DFT-LDA gives orthorhombic ZrSnSe4 (Cmmm, orthorhombic) a density of states within about 0.2 eV of the Fermi level of 0.239 states/eV per atom. r2SCAN meta-GGA gives orthorhombic InGa3N3Sb (Pmm2, orthorhombic) a density of states within about 0.2 eV of the Fermi level of 0.125 states/eV per atom. LAK predicts that monoclinic IrCoGeSi (P21, monoclinic) (+1.5% [100] uniaxial strain, lateral dimensions fixed) (remark: doubtful) has a density of states within about 0.2 eV of the Fermi level of 0.215 states/eV per atom. DFT (PBE) predicts that TaNbVN3 (P3m1) (+3.6% biaxial strain in the (0001) plane) (remark: doubtful) has a density of states within about 0.2 eV of the Fermi level of 0.170 states/eV per atom. LAK predicts that orthorhombic GePb3C3Sn (Pmm2, orthorhombic) (uniaxial strain ∥ [100]: -2.25%) has a density of states within about 0.2 eV of the Fermi level of 0.169 states/eV per atom. DFT (PBEsol) gives tetragonal FeCoGa2 (P4/mmm, tetragonal) (cell parameters taken from FePtGa2) a density of states within about 0.2 eV of the Fermi level of 0.869 states/eV per atom, a mean Fermi velocity of 2.340 10⁵ m/s, a spin polarisation near the Fermi level of -58.15 % and a largest spin moment on one atom of 1.113 μB. TPSS gives trigonal NbMoN2 (P-3m1, trigonal) (uniaxial strain ∥ [0001]: -2%) a density of states within about 0.2 eV of the Fermi level of 0.378 states/eV per atom. DFT (PBEsol) predicts that orthorhombic NbTi3Si4 (Pmmm, orthorhombic) ((001) in-plane biaxial strain of -2.4%) has a density of states within about 0.2 eV of the Fermi level of 0.515 states/eV per atom, an energy relative to the unstrained cell of 9.360 meV/atom and a mean in-plane stress, positive in tension of -4.363 GPa.